We ran rev-vdW-DF2 + harmonic transition-state theory on inward diffusion of F at the Ni-terminated δ-Ni2Si(100) surface (lattice setting b < a < c, most weakly held atom of the F overlayer at 9.6 × 10¹⁴ atoms/cm² (5 per cell), the remaining atoms left on the surface, initial state the most stable surface site, final state the most stable site at depth ≤ 2.15 Å) (remark: not checked against measurements; the layer reconstructs the surface, and other reconstructions may be lower; metastable, as a structure with another adatom moved lies lower; the saddle leads to a state with another adatom moved) and found that its log10 of the rate constant in s⁻¹ (200 °C) is -15.1, its log10 of the rate constant in s⁻¹ (300 °C) is -10.2 and its log10 of the rate constant in s⁻¹ (400 °C) is -6.7.